Task: estimate the LDA result for TlInClBr [P4mm] (remark: doubtful).
Answer: orientationally averaged effective hole mass (harmonic average) 0.224 m₀

Q: What does PBE+D3 give for dilead trioxide [Cmcm]?
A: The orientationally averaged effective hole mass (harmonic average) is 1.255 m₀.

Task: estimate the GGA-PBE result for Li2Bi2Se3S [Imm2].
Answer: orientationally averaged effective hole mass (harmonic average) 0.142 m₀

Task: estimate the PBE+D3(BJ) result for Sn2HfS6 [P-3m1] (-3% biaxial strain in the (0001) plane, other dimensions held).
Answer: orientationally averaged effective hole mass (harmonic average) 0.376 m₀, ΔE vs. the undeformed cell 22.56 meV per atom and average in-plane stress (σ_xx + σ_yy)/2 (tensile > 0) -5.681 GPa

Q: What does PBE+D3(BJ) give for Ga2SeS [P3m1] (-3% biaxial strain in the (0001) plane)?
A: The orientationally averaged effective hole mass (harmonic average) is 0.370 m₀, the ΔE vs. the undeformed cell is 17.52 meV per atom and the average in-plane stress (σ_xx + σ_yy)/2 (tensile > 0) is -4.104 GPa.

Task: estimate the GGA-PBE result for GeSi2N4 [Pm] (+1.5% uniaxial strain along [100]) (remark: doubtful).
Answer: orientationally averaged effective hole mass (harmonic average) 1.267 m₀

Task: estimate the r²SCAN result for GaAlS3 [Cc] (+1.5% biaxial strain in the (001) plane).
Answer: orientationally averaged effective hole mass (harmonic average) 1.483 m₀, ΔE vs. the undeformed cell 1.753 meV per atom and average in-plane stress (σ_xx + σ_yy)/2 (tensile > 0) 0.944 GPa

Task: estimate the PBE+D3(BJ) result for ordered Ge0.5Si0.5O2 [C2] (remark: doubtful).
Answer: orientationally averaged effective hole mass (harmonic average) 3.323 m₀